Compound; Space group; Theory; Formation energy [eV per atom]; experiment
CuAgIn; Cc, no. 9; PET-OMat-S (machine-learned potential); 0.0; -
MgAl₂Se₄; R3̄m, no. 166; PET-OMat-S+D3(BJ) (machine-learned potential); -0.9; -
rhombohedral lanthanum aluminium oxide; -; RPA@r²SCAN; -3.6; formation enthalpy = -3588 kJ/mol for La2Al2O6 (298 K)
SrHgSi; P6₃/mmc, no. 194; SCAN; -0.5; -